PbThI6 in P-31c, Tl on Pb's site by r²SCAN+rVV10 => room-temperature emission bandwidth 0.37 eV, HR factor of the defect 38.3
Mg3PN in Pnma, C on N's site by r²SCAN+rVV10 => room-temperature emission bandwidth 0.42 eV, HR factor of the defect 12.1
TlCaI₃ in Pnma, Ca-site Na (NaCa) by r²SCAN+rVV10 => room-temperature emission bandwidth 0.50 eV, HR factor of the defect 60.6
NaYS₂ (sodium yttrium sulfide) in R3̄m, S-site P (PS) by r2SCAN => room-temperature emission bandwidth 0.40 eV, HR factor of the defect 17.8
KYTe₂ in R3̄m, Te-site Sb (SbTe) by r²SCAN+rVV10 => room-temperature emission bandwidth 0.31 eV, HR factor of the defect 18.9